First-principles data

1. monoclinic K2CoF2Br2 (C2/m), +2% biaxial strain in the (001) plane: CHGNet 0.3.0 (machine-learned potential) E(ε) − E(0) 1.646 meV atom⁻¹, ⟨σ_∥⟩ (tension positive) 0.541 GPa
2. SnGe3 (P-4m2), +1% biaxial strain in the (001) plane, other dimensions held: GFN1-xTB (tight binding) E(ε) − E(0) 2.445 meV atom⁻¹, ⟨σ_∥⟩ (tension positive) 1.444 GPa
3. triclinic Cu2ZnSnS3Se (P1), -1% uniaxial strain along [010]: r²SCAN E(ε) − E(0) 0.319 meV atom⁻¹, stress along the uniaxial loading direction (positive for tension) -0.499 GPa
4. tetragonal ZrNiCuSi2 (I-4m2), +2.4% uniaxial strain along [100], other dimensions held: SevenNet-l3i5 (machine-learned potential) E(ε) − E(0) 5.026 meV atom⁻¹, stress along the uniaxial loading direction (positive for tension) 4.656 GPa
5. triclinic SnPb2O4 (P1), +3% biaxial strain in the (001) plane: LDA E(ε) − E(0) 10.65 meV atom⁻¹, ⟨σ_∥⟩ (tension positive) 3.367 GPa
6. monoclinic In3Ga2P4Sb (Cm), +0.75% shear strain between [100] and [010]: LDA E(ε) − E(0) 0.124 meV atom⁻¹, shearing stress 0.219 GPa
7. KGaSnS4 (I-4), +0.75% biaxial strain in the (001) plane: LDA E(ε) − E(0) 0.397 meV atom⁻¹, ⟨σ_∥⟩ (tension positive) 0.328 GPa
8. SiO2 (P21/c), -2.4% biaxial strain in the (001) plane, other dimensions held: r²SCAN E(ε) − E(0) 1.134 meV atom⁻¹, ⟨σ_∥⟩ (tension positive) -1.038 GPa
9. 2H-silicon carbide (P6_3mc), +1.5% biaxial strain in the (11-20) plane, other dimensions held: r²SCAN+rVV10 E(ε) − E(0) 8.530 meV atom⁻¹, ⟨σ_∥⟩ (tension positive) 8.615 GPa
10. rhombohedral InGa3Te2Se2 (R3m), +1% biaxial strain in the (0001) plane: rVV10 E(ε) − E(0) 1.355 meV atom⁻¹, ⟨σ_∥⟩ (tension positive) 0.717 GPa
11. tetragonal CuPN2 (I-42d), -0.8% biaxial strain in the (110) plane: r²SCAN+D3(BJ) E(ε) − E(0) 1.682 meV atom⁻¹, ⟨σ_∥⟩ (tension positive) -3.595 GPa
12. hexagonal Ba2LiAuAs2 (P-6m2), +2% biaxial strain in the (10-10) plane: PET-OMat-S (machine-learned potential) E(ε) − E(0) 5.855 meV atom⁻¹, ⟨σ_∥⟩ (tension positive) 1.641 GPa
13. trigonal Sn2Ge7Si3 (P3m1), +3% shear strain between [1-100] and [11-20]: r²SCAN E(ε) − E(0) 3.137 meV atom⁻¹, shearing stress 1.456 GPa
14. rhombohedral Ga5PAs3Sb (R3m), +0.75% uniaxial strain along [11-20]: PET-OMat-S (machine-learned potential) E(ε) − E(0) 0.376 meV atom⁻¹, stress along the uniaxial loading direction (positive for tension) 0.668 GPa
15. orthorhombic Ga3AlPAs3 (Pmm2), +3% biaxial strain in the (001) plane: optB86b-vdW E(ε) − E(0) 13.48 meV atom⁻¹, ⟨σ_∥⟩ (tension positive) 3.074 GPa
16. trigonal Ni2AgCuIn2 (P3m1), -2% biaxial strain in the (11-20) plane: r²SCAN+rVV10 (remark: doubtful) E(ε) − E(0) 7.678 meV atom⁻¹